Calculated properties

Formula, Space group, Functional, Wavelength (dip in reflectance) [nm], Reflectance (dip in reflectance) [%]
CaPdCu2Ga4, R-3m, DFT (r2SCAN), 430, 43
Ba-Pt-Zn compound Ba3Pt3Zn, Cmcm, DFT (r2SCAN), 600, 39
Ag-Sn-Bi compound AgSn2Bi, R-3m, r2SCAN+rVV10, 480, 75
Zr2SiAsSe2, P-4m2, r2SCAN+rVV10, 600, 41
Ni3In4, C2/m, DFT (r2SCAN), 530, 47
Rh-Hf-In compound Rh2HfIn, P4/mmm, DFT (r2SCAN), 420, 38
TiRhIrIn, F-43m, DFT (r2SCAN), 520, 43
Sc6P2O, P21/c, DFT (r2SCAN), 410, 29
Ca2InGe, Amm2, DFT (r2SCAN), 530, 42
BaCaSn3, Cmcm, DFT (r2SCAN), 550, 41
SrPd2SbAs, P4/nmm, DFT (r2SCAN), 410, 21
NaZn5, P6/mmm, DFT (r2SCAN), 600, 63
Ag-Zn-Ga compound AgZn3Ga, Cmcm, DFT (r2SCAN), 720, 72
Ba2AuZn3Ge4 (barium gold zinc germanide), P-4m2, DFT (r2SCAN), 700, 44
Ca2As2Te, I4/mmm, r2SCAN+rVV10, 410, 20
YNiRhGe2 (yttrium nickel rhodium germanide), P4/nmm, DFT (r2SCAN), 580, 46